formula, symmetry, case, method, remark, result
monoclinic HfO2, P21/c, "interstitial Rh, net spin 0 μB at charge +1 and 1 μB at charge 0", DFT-r2SCAN, one charge is never the lowest (negative U); from an extrapolated curve; such values missed their lab check, "ΔE_rel at q = 0, initial geometry q = +1 1.33 eV; Huang–Rhys factor S for relaxation in charge state 0 from the geometry of charge state +1 55"
silicon-I, -, "Sc_Si center, spin magnetic moments of 0 and 1 μB in charge states +1 and 0, respectively, metastable in charge state 0", DFT-HSE06, it has rearranged away from the named sites; such values missed their lab check, "ΔE_rel at q = +1, initial geometry q = 0 0.08 eV; Huang–Rhys factor S for relaxation in charge state +1 from the geometry of charge state 0 3.2; effective phonon energy ħΩ in charge state +1, along the +1/0 configuration coordinate 25 meV; ΔE_rel at q = 0, initial geometry q = +1 0.07 eV; Huang–Rhys factor S for relaxation in charge state 0 from the geometry of charge state +1 3.1; effective phonon energy ħΩ in charge state 0, along the +1/0 configuration coordinate 24 meV"
HZO (HfZrO4), Pc, "Co_Hf center, spin magnetic moments of 4 and 5 μB in charge states +1 and 0, respectively, metastable in charge state +1", DFT-r2SCAN, the same atoms are lower as another defect; may be a broken-symmetry spin state; a lower electronic state was found; the spin is unsure; from an extrapolated curve; such values missed their lab check, "ΔE_rel at q = +1, initial geometry q = 0 0.67 eV; Huang–Rhys factor S for relaxation in charge state +1 from the geometry of charge state 0 19"
quartz (silica), P3_221, "C_O–H_i, M_tot = 0 μ_B at q = +1, M_tot = 1 μ_B at q = 0", DFT-HSE06, such values missed their lab check, "ΔE_rel at q = +1, initial geometry q = 0 1.04 eV; Huang–Rhys factor S for relaxation in charge state +1 from the geometry of charge state 0 19; effective phonon energy ħΩ in charge state +1, along the +1/0 configuration coordinate 43 meV; ΔE_rel at q = 0, initial geometry q = +1 1.13 eV; Huang–Rhys factor S for relaxation in charge state 0 from the geometry of charge state +1 20; effective phonon energy ħΩ in charge state 0, along the +1/0 configuration coordinate 47 meV"
sapphire (alumina), -, "Ga_Al center, M_tot = 0 μ_B at q = 0, M_tot = 1 μ_B at q = -1", HISS, one charge is never the lowest (negative U); such values missed their lab check, "ΔE_rel at q = 0, initial geometry q = -1 2.23 eV; Huang–Rhys factor S for relaxation in charge state 0 from the geometry of charge state -1 38; effective phonon energy ħΩ in charge state 0, along the 0/-1 configuration coordinate 53 meV; effective phonon energy ħΩ in charge state -1, along the 0/-1 configuration coordinate 48 meV; 0 K emission peak width (FWHM) for capture of a VBM hole by the -1 charge state 0.84 eV"
β-silicon nitride, -, "Ag_Si center, M_tot = 1 μ_B at q = -2, M_tot = 0 μ_B at q = -3", DFT-HSE06, such values missed their lab check, "ΔE_rel at q = -2, initial geometry q = -3 0.68 eV; Huang–Rhys factor S for relaxation in charge state -2 from the geometry of charge state -3 15; effective phonon energy ħΩ in charge state -2, along the -2/-3 configuration coordinate 35 meV; ΔE_rel at q = -3, initial geometry q = -2 0.64 eV; Huang–Rhys factor S for relaxation in charge state -3 from the geometry of charge state -2 16; effective phonon energy ħΩ in charge state -3, along the -2/-3 configuration coordinate 31 meV"
4H-silicon carbide, P6_3mc, "F_C–V_Si, at the hexagonal Si site and the quasi-cubic C site, total magnetic moment 2 μB (charge +1) and 1 μB (charge 0), metastable state of charge 0", DFT-HSE06, such values missed their lab check, "ΔE_rel at q = +1, initial geometry q = 0 0.35 eV; Huang–Rhys factor S for relaxation in charge state +1 from the geometry of charge state 0 5.6; effective phonon energy ħΩ in charge state +1, along the +1/0 configuration coordinate 53 meV; ΔE_rel at q = 0, initial geometry q = +1 0.36 eV; Huang–Rhys factor S for relaxation in charge state 0 from the geometry of charge state +1 5.3; effective phonon energy ħΩ in charge state 0, along the +1/0 configuration coordinate 60 meV"
β-gallium oxide, C2/m, "V_O center, on O bonded to 3 Ga at 1.87 Å on average, magnetization 1 μB per cell at charge +1 and 0 μB per cell at charge 0, not the lowest-energy form at charge +1", HISS, one charge is never the lowest (negative U); such values missed their lab check, "ΔE_rel at q = +1, initial geometry q = 0 1.43 eV; Huang–Rhys factor S for relaxation in charge state +1 from the geometry of charge state 0 48; effective phonon energy ħΩ in charge state +1, along the +1/0 configuration coordinate 26 meV; ΔE_rel at q = 0, initial geometry q = +1 1.57 eV; Huang–Rhys factor S for relaxation in charge state 0 from the geometry of charge state +1 44; effective phonon energy ħΩ in charge state 0, along the +1/0 configuration coordinate 32 meV"
InGaZnO4, P2/m, "vacancy of Zn next to interstitial H, with its cations ordered, net spin 1 μB at charge 0 and 0 μB at charge -1", DD-r2SCAN, one charge is never the lowest (negative U); from an extrapolated curve; such values missed their lab check, "ΔE_rel at q = 0, initial geometry q = -1 1.36 eV; Huang–Rhys factor S for relaxation in charge state 0 from the geometry of charge state -1 51"
monoclinic ZrO2, P21/c, "Re on Zr's site, net spin 2 μB at charge -1 and 1 μB at charge -2, in a metastable form at charge -1", HISS, one charge is never the lowest (negative U); the spin is unsure; a lower electronic state was found; such values missed their lab check, "ΔE_rel at q = -1, initial geometry q = -2 1.31 eV; Huang–Rhys factor S for relaxation in charge state -1 from the geometry of charge state -2 42; effective phonon energy ħΩ in charge state -1, along the -1/-2 configuration coordinate 27 meV; ΔE_rel at q = -2, initial geometry q = -1 0.96 eV; Huang–Rhys factor S for relaxation in charge state -2 from the geometry of charge state -1 30; effective phonon energy ħΩ in charge state -2, along the -1/-2 configuration coordinate 26 meV"
wurtzite GaN, P63mc, "N on Ga's site, net spin 0 μB at charge +2 and 1 μB at charge +1, in a metastable form at charge +1", DFT-HSE06, such values missed their lab check, "ΔE_rel at q = +2, initial geometry q = +1 0.81 eV; Huang–Rhys factor S for relaxation in charge state +2 from the geometry of charge state +1 27; effective phonon energy ħΩ in charge state +2, along the +2/+1 configuration coordinate 26 meV; ΔE_rel at q = +1, initial geometry q = +2 0.91 eV; Huang–Rhys factor S for relaxation in charge state +1 from the geometry of charge state +2 34; effective phonon energy ħΩ in charge state +1, along the +2/+1 configuration coordinate 24 meV"
zinc-blende SiGe, -, "V_Si–V_Si, atomically ordered alloy, net magnetization 1 μB/cell (q = +1), 0 μB/cell (q = 0)", DFT-r2SCAN, the same atoms are lower as another defect; it has rearranged away from the named sites; the spin is unsure; may be a broken-symmetry spin state; one charge would lose its carrier to a band; such values missed their lab check, "ΔE_rel at q = +1, initial geometry q = 0 0.04 eV; Huang–Rhys factor S for relaxation in charge state +1 from the geometry of charge state 0 3.5; effective phonon energy ħΩ in charge state +1, along the +1/0 configuration coordinate 12 meV; ΔE_rel at q = 0, initial geometry q = +1 0.05 eV; Huang–Rhys factor S for relaxation in charge state 0 from the geometry of charge state +1 3.7; effective phonon energy ħΩ in charge state 0, along the +1/0 configuration coordinate 12 meV"
ZB indium phosphide, -, "V_In center, M_tot = 2 μ_B at q = -1, M_tot = 1 μ_B at q = -2", HISS, the same atoms are lower as another defect; the spin is unsure; such values missed their lab check, "ΔE_rel at q = -1, initial geometry q = -2 0.38 eV; Huang–Rhys factor S for relaxation in charge state -1 from the geometry of charge state -2 29; effective phonon energy ħΩ in charge state -1, along the -1/-2 configuration coordinate 13 meV; ΔE_rel at q = -2, initial geometry q = -1 0.49 eV; Huang–Rhys factor S for relaxation in charge state -2 from the geometry of charge state -1 35; effective phonon energy ħΩ in charge state -2, along the -1/-2 configuration coordinate 13 meV"
diamond-cubic Ge, Fd-3m, "N on Ge's site next to a vacancy of Ge, net spin 0 μB at charge -1 and 1 μB at charge -2", HISS, the spin is unsure; such values missed their lab check, "ΔE_rel at q = -1, initial geometry q = -2 0.11 eV; Huang–Rhys factor S for relaxation in charge state -1 from the geometry of charge state -2 11; effective phonon energy ħΩ in charge state -1, along the -1/-2 configuration coordinate 10 meV; ΔE_rel at q = -2, initial geometry q = -1 0.13 eV; Huang–Rhys factor S for relaxation in charge state -2 from the geometry of charge state -1 12; effective phonon energy ħΩ in charge state -2, along the -1/-2 configuration coordinate 11 meV"